Calculated properties

formula  symmetry  system  method  remark  result
HfTiTe4  P2/c  -  r²SCAN+D3(BJ)  -  DOS within ~0.4 eV of EF 0.384 states/eV per atom
TaNbCo4  P-3m1  P-3m1 chemical order, 62% hetero-pairs  DFT (PBEsol)  -  formation energy per atom -0.2 eV atom⁻¹
Sn4GeSiC2  Pm  +1.5% axial strain in the [100] direction  DFT (PBEsol)  -  atomic volume 22 Å3/atom
β-AgGaO2  -  (100) in-plane biaxial strain of -0.5%  DFT (PBEsol)  doubtful: the gap is so narrow that the bands may be inverted  electron effective mass 0.23 m0